Within RPBE ΔSCF on r²SCAN+rVV10 geometries, a surface Co atom (bonded to 9 Co, and to C of the adsorbate; 0.1 Å above the adsorbate-free surface's top heavy atom; one of 2 alike) beside the adsorbed product of the step OMe* → O* + CH3* (earlier: OMe is adsorbed alone) on pristine Co(0001) (adsorbate coverage of 1.19 per nm²) (remark: its calibration, in a metal, may not carry over; the product may have lower forms; about the mean of a spin-split line) is found to have a Co 2p3/2 core-level binding energy relative to E_F (calibrated against one experimental peak) of 778.20 eV.

thermal ALD of CuAl on Al/Cu-terminated η2-CuAl(001) (axes b < c < a) from Cu(hfac)2, then Al(C2H5)3 (doses: 10 Pa for 2 s then 100 Pa for 10 s, with 5 s purges, hfac: hexafluoroacetylacetonate) was studied in a mean-field microkinetic model on optB88-vdW//rev-vdW-DF2 (worse than guessing on published processes) (remark: this model missed its lab check; the precursor already loosens a ligand as it lands; the model has no sink for the precursor's carbon, so any that stays limits growth; saturation is unsure, as dense layers rebuild the surface; no growth of CuAl, with solid Al2O3 favoured; that may be false, as this functional puts deposition too far uphill; the co-reactant alone keeps depositing its own metal), where its net growth per cycle (GPC) of Al at 200 °C equals 0.00 atoms/nm², its net growth per cycle (GPC) of Cu at 200 °C equals 0.00 atoms/nm², its net growth per cycle (GPC) of Al at 300 °C equals 0.00 atoms/nm², its net growth per cycle (GPC) of Cu at 300 °C equals 0.00 atoms/nm², its net growth per cycle (GPC) of Al at 400 °C equals 0.00 atoms/nm² and its net growth per cycle (GPC) of Cu at 400 °C equals 0.00 atoms/nm².

The reaction Zr* + 4 F* + HBr(g) → ZrF3Br(g) + HF(g) at the added Zr atom (originally bonded to 6 F) on (100) surface of β-ZrF4 with one ZrF4 unit added (1.54 nm² supercell) was studied in rev-vdW-DF2//r²SCAN+rVV10 (remark: r2SCAN+rVV10 missed its lab check on which materials etch), where its energy change of the overall reaction per etched atom equals 1.57 eV.

MoH2* + H* -> MoH* + H2* on Mo/Si-terminated tetragonal MoSi2 (110) was studied in harmonic transition-state theory on RPBE//rev-vdW-DF2 (remark: the saddle has no imaginary mode on a rigid slab), where its log10(k_f/s⁻¹) at 200 °C, per site at unit coverages equals 5.9, its log10(k_f/s⁻¹) at 300 °C, per site at unit coverages equals 7.0, its log10(k_f/s⁻¹) at 400 °C, per site at unit coverages equals 7.8 and its log10 of the reverse rate constant in s⁻¹ at 300 °C, per site at unit coverages equals 12.6.

Within r²SCAN, an O atom (of a hydroxyl; neighbours Zn at 2.01 Å (which has 5 O), Ga at 2.16 Å (5 O), In at 2.31 Å (5 O); H at 0.967 Å; 0.97 Å from the defect) at interstitial H (charge -1; as a hydroxyl; nearest metals Zn at 2.4 Å, In at 2.5 Å, In at 2.5 Å, Ga at 2.7 Å and Ga at 2.7 Å) in amorphous In-Ga-Zn-O (In:Ga:Zn = 2:3:1) (remark: not checked against measurements; a learned potential made the glass; metals trap two of the electrons, and in HSE06 such forms are almost never as stable as charge +1; without the cell's charged background, about 0.2 eV higher per unit of positive charge; with the core hole its sign may differ) is found to have an initial-state O 1s core-level binding energy shift relative to the O average in the defect-free film of 0.75 eV and an initial-state O 1s core-level binding energy shift relative to the same atom in the defect-free structure of 0.71 eV.

Co_n (n = 4) on an α-cristobalite SiO2(101) slab carrying 4.9 surface NH2 groups/nm² (lowest-energy structure found, unreacted with the surface) was studied in rev-vdW-DF2 (remark: the same calculation in r2SCAN+rVV10 missed its lab check; may include a change of the surface itself; rests on an intact structure that is metastable against reacting with the surface; the surface is metastable, as it has a lower form), where its per-atom dissociation energy of the supported cluster into isolated adatoms equals 0.89 eV, its E_detach (one atom to an isolated adatom) equals 1.76 eV, its energy per metal atom referenced to the bulk phase of the metal equals 2.44 eV, its cohesive energy per atom of the adsorbed cluster, including its bonding to the surface, vs. free atoms (positive = bound) equals 2.73 eV and its energy required to break up into separate 2- and 2-atom clusters on the surface equals 2.39 eV.

The reaction O-H* + Sn(tBu)(NMe2)3 → O-Sn(tBu)(NMe2)2* + HNMe2 (first ligand exchange) on hydroxylated rutile SnO2(110) (4.7 terminal OH nm⁻², 4.7 bridging OH nm⁻²) (1.29 nm² supercell) was studied in r²SCAN+rVV10 (remark: not checked against measurements; sensitive to the slab's thickness), where its adsorption energy before reaction (negative if bound) equals -1.08 eV, its reaction energy after desorption of the gaseous product, relative to the separated reactants equals -0.88 eV, its energy change from the separated reactants to the separated products, at the energetically preferred site found equals -1.27 eV, its reaction energy from separated reactants to adsorbed products, before desorption equals -1.80 eV and its desorption energy of the gas-phase product equals 0.92 eV.

Within optB86b-vdW, a SnSSe (Se-Sn-S from the bottom) on ZrS2 bilayer in AbC BcA stacking (stacking listed bottom to top, anions in uppercase, layers strained to a common in-plane lattice constant) (remark: not checked against measurements) is found to have a vacuum-aligned VBM (upper-side vacuum) of -6.308 eV and an energy of the conduction band bottom with the top-side vacuum level set to zero of -5.825 eV.

Within ωB97M-V/SMD//B3LYP-D4 with no outer waters, the aqueous species Cr(C2O4)2(H2O)2⁻ (octahedral, quartet, ligand bound by 4 carboxyl O; ligand, in any protonation state: oxalate) (remark: a structure keeps a stray imaginary mode) is found to have a Wiberg bond order, Cr–carboxyl O (minimum) of 0.41, a Cr–O(ligand carboxyl) Wiberg bond order (max.) of 0.44 and a Cr–OH₂ bond order (Wiberg) of 0.28.

Within r²SCAN, (111) cleavage through a layer of interstitial B in iridium (Ir) in Fm-3m (1 B per 4 primitive in-plane unit cells (planar density 3.91 × 10¹⁴ cm⁻²), electrically neutral cell, fracture plane between layers initially 2.22 Å apart) (remark: not checked against measurements) is found to have a change in rigid work of separation per B atom relative to the pure crystal of -0.96 eV, a maximum traction under rigid separation of 35.8 GPa and a peak traction change Δσ_max/σ_max,0 relative to the pure crystal of -15.7 %.

Al(C2H5)3* → Al(C2H5)2* + C2H5* on Cl-precovered (6.9 nm⁻²) Al/Sc-terminated Al3Sc(111) (supercell area of 1.16 nm²) was studied in r²SCAN+rVV10//rev-vdW-DF2 (remark: the same calculation in rev-vdW-DF2 missed its lab check on clean surfaces' barriers; the layer rearranges into a higher form than its reference, and a lower one may exist), where its activation energy (E_a) relative to the adsorbed reactant state equals 0.24 eV.

Within rev-vdW-DF2, atomic H adsorbed on Co/Si-terminated CoSi(100) precovered with 2.6 acac per nm² (1.56 nm² cell, acac: acetylacetonate) is found to have a shortest adsorbate-to-substrate H–Co bond distance of 1.62 angstrom.

the cleavage of the Si–O bond in the Hf silicate model cluster SiF3-OHf(OH)3 by aqueous OH⁻ (plus 3 explicit H2O, etchant conc. 1 M, proceeding associatively on a path other than the lowest found) was studied in r²SCAN-D4/SMD//B3LYP-D4 (remark: this method missed its lab check; the metal has fewer neighbors than in many solids, so may react far more easily than its film; the metal may hold too few waters; forms with a further bridge, which can be much lower, were left out), where its activation free energy at 25 °C (largest rise from the reactants or any earlier minimum) equals 57.4 kJ mol⁻¹.

The reaction Ga* + 3 HCl(g) + DME(g) → Ga vacancy holding 3 H + GaCl3(DME)(g) (DME = 1,2-dimethoxyethane) at a top Ga atom (originally bonded to 3 O) on clean β-Ga2O3(010) surface (1.37 nm² supercell) was studied in ωB97M-V//r²SCAN+rVV10 (remark: not checked against measurements; the surface is metastable, as it has a lower form), where its energy change of the overall reaction per etched atom equals -5.02 eV.

Within PBEsol on r²SCAN geometries, Ga on Ti's site in amorphous Ru50Ti50 (mean over sites) (remark: the same calculation in r2SCAN missed its lab check; a learned potential made the glass; only 1 site gave a value; sites were chosen for an easy hop of the host's atom) is found to have a Q − Q_self for the vacancy hop, with Ti as the self-diffusing atom (barrier difference less binding) of -0.10 eV.

the Si-O hydrolysis step in acidic wet etching of SiO2 (modeled by the Si(OSiH3)(OH)2-OH cluster) with aqueous H3O⁺ (associative attack at 1 molar etchant, with 3 more water molecules included explicitly) was studied in ωB97M-V/C-PCM//B3LYP-D4 (remark: this method missed its lab check; probably too high, as the hydronium must stay beside the bond), where its activation free energy at 25 °C (largest rise from the reactants or any earlier minimum) equals 74.1 kJ mol⁻¹ and its per-bond log10 TST rate (rate in s⁻¹) for 1 M etchant at T = 25 °C equals -0.2.

Within r²SCAN, an O atom (bonded to 1 Ga and 3 Zn at 1.86 to 2.01 Å) in Ga-Zn-O in the amorphous phase (Ga:Zn at. ratio 1:1) (quenched sample no. 8, free of defects) (remark: such values missed their lab check; a learned potential made the glass; the sign means little, as η is near 1) is found to have a ¹⁷O quadrupole coupling C_Q (eQV_zz/h) of 2.42 MHz and a quadrupolar asymmetry of 0.90.

Within r²SCAN, the (La_Zr + Sc_Hf) complex in HZO (HfZrO4) in Pc (ordered alloy, ground-state structure in each charge state) (remark: not checked against measurements) is found to have a lowest principal value of the force dipole tensor at defect charge q = 0 (positive when it dilates the crystal) of 12.9 eV, a second-largest principal component of the elastic dipole tensor for charge state 0 (positive if the defect expands the lattice) of 16.6 eV and a largest eigenvalue of the defect force-dipole tensor at charge 0 (positive when the defect expands the lattice) of 22.6 eV.

GeTe in R3m (polar rhombohedral structure, in compression along [10-10], other stresses relaxed) was studied in r²SCAN (remark: past the first instability in r2SCAN), where its lateral strain in the [-12-10] direction at 10% axial compression equals 2.7 %, its lateral strain in the [-12-10] direction at 12% axial compression equals 2.5 %, its lateral strain in the [-12-10] direction at 14% axial compression equals 3.0 %, its lateral strain in the [-12-10] direction at 16% axial compression equals 3.9 %, its lateral strain in the [-12-10] direction at 18% axial compression equals 5.5 % and its lateral strain in the [-12-10] direction at 19% axial compression equals 6.9 %.

Within RPBE on rescaled r²SCAN geometries, cleavage along the (0001) plane of tantalum nitride (TaN) in P-62m (ε-phase structure, cut dividing one atomic plane's atoms between the two faces, terminations N versus mixed Ta/N) (remark: not checked against measurements; may be of another magnetic state; this cut was chosen for its relaxed work, and a flat one may break fewer bonds) is found to have an unrelaxed cleavage energy (total for both faces) of 6.85 J/m^2 and a peak cohesive stress in unrelaxed cleavage, approximated by the stress at r2SCAN's peak-stress opening of 56.3 GPa.

A Zn atom (bonded to 4 O; 3.35 Å from the defect) at interstitial H (charge -1; as H on metal; nearest metals Zn at 1.6 Å, Ga at 1.7 Å, Ga at 3.1 Å, Zn at 3.2 Å and Zn at 3.4 Å) in Ga-Zn-O in the amorphous phase (Ga:Zn at. ratio 1:5) was studied in r²SCAN (remark: such values missed their lab check; a learned potential made the glass; usually not the lowest form at this charge), where its ⁶⁷Zn NQCC (C_Q) equals -21.7 MHz and its quadrupolar asymmetry equals 0.47.

Within r²SCAN, P on O's site in wurtzite ZnO in P63mc (net spin 1 μB at charge +6 and 0 μB at charge +5) (remark: it has rearranged away from the named sites; the same atoms are lower as another defect; an unsure charge correction; one charge would lose its carrier to a band; this method missed its lab check) is found to have a (6+/5+) transition level above the valence band of -0.88 eV and a (6+/5+) transition level below the conduction band of 2.14 eV.

Within r²SCAN on r²SCAN+rVV10 geometries, a C atom (bonded to 3 H and C; one of 2 alike) of intact adsorbed iPrOH on clean anatase TiO2(101) (adsorbate coverage of 0.86 per nm²) is found to have a Bader charge on C in the ground state of 0.04 e, a q_Bader(C) with the core hole (hole charge included) of -1.10 e, a Bader electrons gained by the adsorbate upon core-hole creation (overestimates the charge transfer) of 0.08 and an initial-state C 1s CLS range over like atoms (max − min) of 0.26 eV.

Cleavage on the (10-11) plane of Hf in P63/mmc was studied in r²SCAN (remark: this method missed its lab check; r2SCAN probably overstates the clean faces' magnetism; leaves out plastic flow and lattice trapping), where its ideally brittle (Griffith) mode I toughness, minimised over crack front orientation equals 0.82 MPa m^0.5 and its ideally brittle (Griffith) mode I toughness, maximised over crack front orientation equals 0.83 MPa m^0.5.